First-principles data

Crystal & Symmetry & Case & Functional & Remark & Result \\
\hline
Y2ScAlO6 & C2/m & - & vdW-DF2 & - & directionally averaged hole effective mass (harmonic mean) 1.177 m_0 \\
B$_6$As$_5$Sb & Pm & - & r2SCAN & - & directionally averaged hole effective mass (harmonic mean) 0.228 m_0 \\
Hf2ZrSnS8 & P-1 & P-1 order & rev-vdW-DF2 & - & directionally averaged hole effective mass (harmonic mean) 0.695 m_0; energy per atom referenced to the C2/m atomic arrangement 2.619 meV atom⁻¹ \\
ReO3-type tungstia & - & P = 5 GPa & r2SCAN & doubtful & directionally averaged hole effective mass (harmonic mean) 1.628 m_0 \\
SrTiO3 & Amm2 & on the lattice of BaTiO3 & r2SCAN & - & directionally averaged hole effective mass (harmonic mean) 1.343 m_0 \\
C$_{14}$H$_4$Br$_{10}$ & P-1 & P = 1 GPa & r2SCAN+D3(BJ) & - & directionally averaged hole effective mass (harmonic mean) 1.927 m_0 \\
CsGeH & P21/m & - & r2SCAN & - & directionally averaged hole effective mass (harmonic mean) 1.078 m_0 \\
ordered Pb$_2$CdSe$_{1.5}$Te$_{1.5}$ & Cm & - & PBEsol & doubtful: the gap is so narrow that the bands may be inverted & directionally averaged hole effective mass (harmonic mean) 0.197 m_0 \\
tungsten tetrabromide oxide & I4 & biaxially strained by -2.25% in the (001) plane & LDA & - & directionally averaged hole effective mass (harmonic mean) 0.425 m_0 \\
Ca3SbBrCl2 & P4/mmm & - & r2SCAN & - & directionally averaged hole effective mass (harmonic mean) 0.390 m_0; isotropic shear modulus μ (Hill approximation) 22.77 GPa; Young's modulus (Voigt–Reuss–Hill average) 55.98 GPa; C$_{11}$ 80.67 GPa; C$_{12}$ 10.13 GPa \\
PdS$_2$Br$_6$ & P-1 & in the PdSe$_2$Br$_6$ lattice & r2SCAN+D3(BJ) & doubtful & directionally averaged hole effective mass (harmonic mean) 1.706 m_0 \\
LiSc$_2$BiO$_6$ & R3 & biaxially strained by -0.75% in the (0001) plane & r2SCAN & doubtful & directionally averaged hole effective mass (harmonic mean) 1.956 m_0 \\
ordered MoSSe$_{0.5}$Te$_{0.5}$ & P3m1 & biaxially strained by -3% in the (0001) plane & LDA (VWN) & - & directionally averaged hole effective mass (harmonic mean) 1.614 m_0 \\
Sr2Ca2AsBiO & I4mm & -3% biaxial strain in the (110) plane & r2SCAN & doubtful & directionally averaged hole effective mass (harmonic mean) 0.356 m_0 \\
MgSiN2 & Cm & - & TPSS & doubtful & directionally averaged hole effective mass (harmonic mean) 1.290 m_0 \\
PtSnSe3 & C2/m & +3.6% shear strain between [100] and [010] & r2SCAN+rVV10 & - & directionally averaged hole effective mass (harmonic mean) 0.881 m_0; energy difference ΔE with respect to the unstrained lattice 0.655 meV atom⁻¹; stress in shear 0.218 GPa \\
Cs2NiBrCl5 & I4mm & +2.4% biaxial strain in the (001) plane, other dimensions held & HSE06 & doubtful & directionally averaged hole effective mass (harmonic mean) 2.107 m_0 \\
YPS & Fd-3m & - & r2SCAN & - & directionally averaged hole effective mass (harmonic mean) 1.486 m_0 \\
KAg3CdC6N6 & P312 & +1.5% biaxial strain in the (0001) plane & MS1 & - & directionally averaged hole effective mass (harmonic mean) 1.156 m_0; energy difference ΔE with respect to the unstrained lattice -0.008 meV atom⁻¹; mean in-plane stress σ$_∥$ (positive = tensile) 0.204 GPa \\
B$_7$N$_4$P$_3$ & I-4m2 & uniaxial strain ∥ [100]: +1% & r2SCAN & doubtful & directionally averaged hole effective mass (harmonic mean) 0.343 m_0 \\
lanthanum yttriate & R-3 & biaxially strained by -1.5% in the (11-20) plane & PBEsol & doubtful & directionally averaged hole effective mass (harmonic mean) 1.402 m_0 \\
NaLiGeTeO$_6$ & R3 & biaxially strained by -2% in the (0001) plane & HSE06 & doubtful & directionally averaged hole effective mass (harmonic mean) 5.047 m_0 \\
CaPtO$_3$ & Cmcm & strained +0.75% in shear between [100] and [010] & PBEsol & doubtful & directionally averaged hole effective mass (harmonic mean) 1.986 m_0 \\
CH4N2O & P21212 & - & r2SCAN+D3(BJ) & - & directionally averaged hole effective mass (harmonic mean) 3.629 m_0 \\